First-principles data

Q: What does HSE06 hybrid DFT give for V_N+O near the SiO$_{2}$-on-Si$_{3}$N$_{4}$ interface (0.7 Å into the a-Si$_{3}$N$_{4}$ from interface 1) (remark: one site in one model; the defect moves or rebonds away from this site; not checked against measurements)?
A: The energy released on binding a free O atom, with the defect in charge state +1 both before and after is 7.78 eV, the energy gain on capture of a free O atom (positive if bound), Fermi level at the a-Si$_{3}$N$_{4}$ valence band maximum is 7.78 eV and the energy gain on capture of a free O atom (positive if bound), Fermi level at the centre of the a-Si$_{3}$N$_{4}$ gap is 7.78 eV.